Simulation summary

| Formula | Symmetry | System | Method | Result | lab value |
|---|---|---|---|---|---|
| AuCd | R-3m | neutral Cd vacancy, 32-atom cell | PBEsol | mean outward shift of the defect site's first shell of neighbours -0.063 Å; largest shift of a host atom 0.101 Å | - |
| tetragonal LiCoAs | P4/nmm | neutral Co monovacancy, pure-element reservoirs, 24-atom supercell | PET-OMat-S (machine-learned potential) | defect formation energy 1.01 eV | - |
| tetragonal Ru<sub>2</sub>PtNi<sub>2</sub>Al<sub>5</sub> | P4/mmm | (110) face, film thickness 8.5 Å | r2SCAN | surface energy 1.83 J/m² | - |
| Cr3Si-type V<sub>3</sub>Au | - | - | PBEsol | lattice constant a 4.805 Å | a = 4.883 Å (A15) |